Simulation summary

At the r²SCAN+rVV10 level, one Ru atom on free-standing pristine monolayer InSe (at the transition state for passing through) (remark: the spin state depends on the k-mesh) shows a Hirshfeld atomic spin moment, Ru of 2.63 Bohr magnetons and a total magnetic moment of 4 Bohr magnetons.
According to optB88-vdW//rev-vdW-DF2, RuH_ads on ruthenium (0001) (remark: the same calculation in rev-vdW-DF2 missed its lab check) has a formation energy relative to Ru(s) and H2(g) of 0.93 eV.
According to ωB97X-D3(BJ), the transition state of the gas-phase ligand exchange MoCp(CO)2(NO) + AlH3 → MoH(CO)2(NO) + AlH2Cp (singlet path, step 1 of 2) has an imaginary frequency magnitude of 211 cm^-1, a Mo–Al distance for the extra bond between the two reactants of 3.15 Å, a Mayer bond order of the additional Mo–Al bond between the two reactants of 0.13 and a Hirshfeld group charge Q of the atoms originating from the first reactant of 0.21 e.
According to scalar-relativistic r²SCAN, a pair of neutral O and Re atoms in vacuum (lowest-lying electronic state obtained) has a ΔE from the lowest to the next-lowest electronic configuration found at R = 0.9 Å of 0.85 eV, a ΔE from the lowest to the next-lowest electronic configuration found at R = 1 Å of 0.03 eV, a ΔE from the lowest to the next-lowest electronic configuration found at R = 1.1 Å of 0.64 eV, a ΔE from the lowest to the next-lowest electronic configuration found at R = 1.4 Å of 0.91 eV and a ΔE from the lowest to the next-lowest electronic configuration found at R = 1.5 Å of 0.44 eV.
At the CCSD(T)//ωB97X-D3(BJ) level, the gas-phase oxidative addition IrCp(CO) + SiH4 → IrH(SiH3)Cp(CO) (remark: the same calculation in ωB97M-V missed its lab check on transition metals' reaction enthalpies; strong spin-orbit coupling is left out) shows a heat of reaction ΔH at 298 K of -305.0 kJ/mol.
At the r2SCAN level, interfacial O in the Rh(111)/N-TaN(0001) coincidence interface (N-terminated TaN, WC structure type) (interfacial solute density of one atom per 1.00 nm², 16:13 surface cells in coincidence at 13.9°, TaN side strained by 1.5% and 1.5%) (remark: this method missed its lab check; an idealized interface, with no sites tried inside the TaN; the fracture surfaces are metastable; the host has moments that may be an artifact) shows a Δ(2γ_int) per solute atom in the Rice-Wang model, solute on the TaN fracture surface (negative = embrittling) of -3.34 eV and a change in work of separation per unit area, solute on the TaN fracture surface of -0.53 J/m2.
According to ωB97X-D3(BJ), gaseous AsCl2(NHMe)⁻ (doublet, anion of: dichloro(methylamino)arsine) has a Hirshfeld charge of the arsenic atom of 0.12 e, a lowest Cl Hirshfeld atomic charge of -0.52 e, a max. Hirshfeld charge on one Cl atom of -0.41 e, a Hirshfeld charge on the methylamido ligand of -0.21 e, a Hirshfeld spin population ρ_spin(As) of 0.76 and a least positive Hirshfeld spin population of any chlorine atom of 0.04.
At the r²SCAN+rVV10 level, (dimethylamino)trimethylsilane adsorbed on hydroxylated hexagonal La2O3(0001), with 10.0 OH per nm² (1.20 nm² cell) (remark: the slab has a lower form; the surface has many forms, and lower ones may exist) shows a Δμ per cell on adsorption (positive for positive end outward) of 0.13 e Å, an adsorption-energy ZPE correction of 0.05 eV and an adsorption entropy from harmonic vibrational frequencies at 250 °C and 1 bar of -190 J/(mol K).